Calculated properties

SrMgZnN2 [P2/c, No. 13], superlattice with 2/2 periodicity; PET-OMat-S (machine-learned potential); bulk modulus K 100 GPa
LiCuTa2O6 [R-3], 2 + 2 superlattice; PBEsol; bulk modulus K 192 GPa
Fe2Co2PdPtNi2 [R3m, No. 160], superlattice with 1/1 periodicity; EAM (force field); bulk modulus K 163 GPa
HfSSe [P3m1, No. 156]; rev-vdW-DF2; bulk modulus K 41 GPa
ordered Ta0.5Nb0.5As0.25P0.75 [Pm, No. 6], superlattice with 2/2 periodicity; MACE-MPA-0 (machine-learned potential); bulk modulus K 210 GPa
CoNiP2 [P-3m1, No. 164]; SevenNet-0 (machine-learned potential); bulk modulus K 212 GPa
Ca4AsPO [I4mm], 1 + 1 superlattice; MACE-MPA-0 (machine-learned potential); bulk modulus K 57 GPa
Fe2Pt4CuNi [Pmma], 2 + 2 superlattice; EAM (force field); bulk modulus K 208 GPa
MgCdO2 [P-4m2]; PBEsol; bulk modulus K 112 GPa
Fe2Co4MnNi [P4/mmm, No. 123], superlattice with 1/1 periodicity; MEAM (force field); bulk modulus K 203 GPa
ordered Ta0.5Nb0.5WMo [Amm2, No. 38], superlattice with 1/1 periodicity; SevenNet-l3i5 (machine-learned potential); bulk modulus K 255 GPa
ordered Ga0.5Al0.5As0.75Sb0.25 [C2, No. 5]; PET-MAD-S 1.6 (machine-learned potential); bulk modulus K 63 GPa
CsCl-type KCl; PET-OMAD-S (machine-learned potential); bulk modulus K 21 GPa; vs experiment: bulk modulus 28.7 GPa (B2, high-pressure phase, extrapolated to zero pressure, static compression)
ordered Hf2.5Ti2.5Nb [Pm, No. 6], superlattice with 1/1 periodicity; PET-OMAD-S (machine-learned potential) (remark: doubtful: it relaxed to a cell whose proportions differ from the given one's by over 8%); bulk modulus K 104 GPa
ordered Hf0.25Zr0.25Ti0.5N [P2/m, No. 10], superlattice with 2/2 periodicity; MACE-MPA-0 (machine-learned potential); bulk modulus K 248 GPa
ordered Mo0.5W0.5N [P-3m1, No. 164], superlattice with 1/1 periodicity; PBE; bulk modulus K 364 GPa
CoNiPd [P3m1]; EAM (force field); bulk modulus K 160 GPa
La2PbSn5 [Pmmm, No. 47]; PET-OMat-S (machine-learned potential); bulk modulus K 52 GPa
NiIr [Pmmn, No. 59], superlattice with 2/2 periodicity; PET-OMat-S (machine-learned potential); bulk modulus K 262 GPa
CoNiCu2 [P2/m, No. 10], superlattice with 1/1 periodicity; EAM (force field); bulk modulus K 141 GPa
MnFeCo4Ni2 [P3m1, No. 156], superlattice with 1/1 periodicity; MEAM (force field); bulk modulus K 192 GPa
ordered Al0.5Ga0.5P [P-4m2, No. 115], superlattice with 3/3 periodicity; PBE; bulk modulus K 80 GPa
Cu2ScGaO4 [P-3m1], 1 + 1 superlattice; MACE-MPA-0 (machine-learned potential); bulk modulus K 131 GPa
TaNb3C4 [Pmm2]; MACE-MPA-0 (machine-learned potential); bulk modulus K 348 GPa